copper tantalum oxide Cu2Ta4O11 (space group #15), temperature: 300 | HSE06 | average isotopically pure lattice thermal conductivity at 300 K (BTE, HSE06) 2.57 W/(m·K) | relative weight of the four-phonon channel in the scattering of phonons that carry heat, from HSE06-based Boltzmann transport at 300 K 14.7 % | phonon mean-free-path at a normalised accumulated thermal conductivity of 0.5 at 300 K (Peierls–Boltzmann equation, HSE06) 8.1 nm
NaLiTa2O4 (space group P-3m1), temperature: 300 | HSE06 | average isotopically pure lattice thermal conductivity at 300 K (BTE, HSE06) 26.30 W/(m·K) | relative weight of the four-phonon channel in the scattering of phonons that carry heat, from HSE06-based Boltzmann transport at 300 K 10.0 % | phonon mean-free-path at a normalised accumulated thermal conductivity of 0.5 at 300 K (Peierls–Boltzmann equation, HSE06) 43.2 nm